According to TASK, Cl added to a regular As-As bond near the interface of Al2O3 on the As-terminated (001) face of In0.5Ga0.5As (distance from interface 1 1.2 Å, within In0.5Ga0.5As, upper (001) face ending in As and adjoining Al2O3) (remark: one site in one model; one charge is only metastable; includes a wider rearrangement of the stack; the same calculation in HSE06 missed its lab check) has a +2/+1 trap level above the In0.5Ga0.5As valence band edge of -0.43 eV.
According to hybrid DFT (HSE06), interstitial H near the interface of pseudomorphic In0.5Ga0.5As on InP(001) (3.4 Å into the InP from interface 1, bonded to 1 P at charge +1, bonded to 1 In at charge -1) (remark: one site in one model; one charge is only metastable; its depth differs with its charge; this method missed its lab check) has a +1/0 trap level above the In0.5Ga0.5As valence band edge of 1.14 eV, a (+1/0) charge transition level below the CBM of In0.5Ga0.5As of -0.62 eV, a +1/0 trap level above the InP valence band edge of 1.60 eV, a (+1/0) charge transition level below the CBM of InP of -0.28 eV, a +1/-1 trap level above the In0.5Ga0.5As valence band edge of 0.84 eV and a (+1/-1) charge transition level below the CBM of In0.5Ga0.5As of -0.32 eV.